Calculated properties

[rev-vdW-DF2] VIr₈ in I4/mmm, No. 139, neutral vanadium antisite on the Ir site (next to 11 Ir and 1 V), 27-atom supercell, V-rich conditions (remark: doubtful: it includes the strain energy of another functional's geometry): formation energy = -1.28 eV
[r2SCAN meta-GGA] Na₂YAgI₆ in R3, No. 146, neutral V_{Na} center (site 1 of 2), 30-atom simulation cell: mean outward shift of the defect site's first shell of neighbours = -0.091 Å, largest shift of a host atom = 1.486 Å